Cs3 K2 Rb1 Sb2 in #156 by DFT (PBEsol) -> calculated band gap 0.3 eV